DFT results

We ran r2SCAN-D4/SMD//B3LYP-D4 on Si-C bond breaking in the Si(OH)3-CH2SiH3 model cluster for SiC or SiCO (etchant: HF, solvent: water) (4 more waters included explicitly, 1 mol dm⁻³ etchant, proceeds dissociatively) (remark: this method missed its lab check) and found that its Gibbs free energy of association of the separated reactants into the reactant complex at 25 °C is 9.4 kJ mol⁻¹, its Gibbs energy of the first transition state relative to the separated reactants (Si-C breaks and 2 H transfers, 25 °C) is 140.8 kJ/mol, its free-energy change at 25 °C from the separated reactants to the intermediate with the bond broken and the site left vacant is 101.3 kJ mol⁻¹, its free energy of the second transition state (Si-F bond formation with 2 hydrogen transfers) with respect to the isolated reactants at 25 °C is 124.7 kJ mol⁻¹ and its Gibbs free energy of the product complex relative to the separated reactants at 25 °C is -85.3 kJ mol⁻¹.